In4N2PSb (P3m1) by PBEsol -> bulk elastic modulus 71 GPa
TiZnIn2 (P4/mmm, #123), on the lattice of ScZnIn2 by PBEsol -> density of states N(E) averaged over approximately EF ± 0.2 eV 0.401 states/eV per atom, Drude ħω_p (rms average over x, y and z) 4.341 eV, intraband plasma frequency ωp (E ∥ ab) 4.321 eV, ωp ∥ c 4.382 eV, ρ0λ averaged over transport directions 17.23 10⁻¹⁶ Ω m², basal-plane ρλ 17.09 10⁻¹⁶ Ω m²
RaHfO3 (Pm-3m) by LDA -> calculated E_gap 3.57 eV
Rh2Sn3Pb (Fmm2, #42), at 6 GPa by PBEsol -> volume 19.0 A^3/atom